Simulation summary

When gaseous BH(NH3) (name: amminehydridoboron) is calculated with G0W0@ωB97X-D3(BJ)//ωB97X-D3(BJ) (remark: not checked against measurements; a ground state's spin is unsure), the binding energy of occupied level 5 (counted from the highest, with levels of like energy grouped) is 30.5 eV.